1. orthorhombic SrGa$_{2}$Se$_{2}$Te$_{2}$ in Cccm: HISS electron band mass 0.33 m_0
2. monoclinic K$_{2}$TiF$_{4}$Cl$_{2}$ in C2/m: PBEsol (remark: doubtful) electron band mass 8.37 m_0
3. rhombohedral InGaAl3N5 in R3m: LDA electron band mass 0.25 m_0
4. orthorhombic Sn$_{2}$GeSi$_{5}$ in Pmm2: LAK electron band mass 0.30 m_0
5. rhombohedral CaHgSe$_{2}$ in R-3m: EV93 (remark: doubtful) electron band mass 0.14 m_0
6. LuBiO2I2 in P4mm: TASK electron band mass 0.31 m_0
7. trigonal CsRbTeF$_{6}$ in P3: vdW-DF3-opt1 (remark: doubtful: it relaxed to a cell whose proportions differ from the given one's by over 8%) electron band mass 6.21 m_0
8. monoclinic CsKScBiSe$_{4}$ in P2/m: r²SCAN+D3(BJ) (remark: doubtful) electron band mass 0.40 m_0
9. rhombohedral CsRb$_{2}$AsF$_{6}$ in R3: PBEsol (remark: doubtful: two programs disagree under PBEsol) electron band mass 1.94 m_0
10. monoclinic PtTeI$_{2}$ in P2$_{1}$/m: rVV10 electron band mass 0.33 m_0
11. monoclinic Ba$_{2}$Al$_{3}$InSe$_{4}$Te$_{4}$ in Pm: r²SCAN+D3(BJ)-ATM electron band mass 0.47 m_0
12. HfSnPtSe3S3 in P1: r²SCAN+rVV10 (remark: doubtful) electron band mass 0.68 m_0
13. tetragonal K$_{2}$CaMgAs$_{2}$ in P-4m2: r2SCAN electron band mass 0.20 m_0
14. orthorhombic Mg$_{2}$Zn$_{3}$O$_{5}$ in Imm2: r²SCAN+rVV10 electron band mass 0.28 m_0
15. MnHfF6 in P-1: r2SCAN (remark: doubtful) electron band mass 1.86 m_0
16. orthorhombic Ga$_{2}$TaBiO$_{8}$ in Cmmm: r2SCAN electron band mass 0.29 m_0
17. rhombohedral BaPbSe$_{2}$ in R-3m: HSE06 electron band mass 0.25 m_0
18. Zn3Hg3Se2S4 in Cm: OFR2 electron band mass 0.06 m_0
19. rhombohedral Ag$_{2}$CaSnCl$_{6}$ in R3: PBEsol electron band mass 1.71 m_0
20. tetragonal SnSi$_{3}$O$_{8}$ in P-4: AM05 electron band mass 0.83 m_0
21. hexagonal CaLiP in P6$_{3}$/mmc: HSE06 electron band mass 0.47 m_0
22. K2YO6I in Fm-3m: LDA electron band mass 0.50 m_0
23. HgBe3STe3 in Amm2: PBEsol electron band mass 0.12 m_0
24. orthorhombic BaMoO$_{4}$ in Cmcm: HSE06 electron band mass 1.34 m_0
25. AlSnTe3 in P-31m: optB86b-vdW electron band mass 0.08 m_0
26. tetragonal Cs$_{2}$KOI in P4/mmm: PBEsol+D4 electron band mass 0.35 m_0
27. tetragonal NaLiSrSiO$_{4}$ in I-4: OFR2 electron band mass 0.44 m_0
28. YScF6 in Fm-3m: r²SCAN+D3(BJ)-ATM (remark: doubtful) electron band mass 2.09 m_0
29. monoclinic Al2Ga2SSe4Te in Pm: r²SCAN+D3(BJ) electron band mass 0.18 m_0
30. tetragonal RbBaSb in P4/nmm: r2SCAN electron band mass 0.29 m_0
31. CsAuZnTe2 in Cmme: PBEsol (remark: doubtful) electron band mass 0.26 m_0
32. orthorhombic MgCd$_{3}$S$_{2}$Se$_{2}$ in Fmm2: r²SCAN+D4 electron band mass 0.17 m_0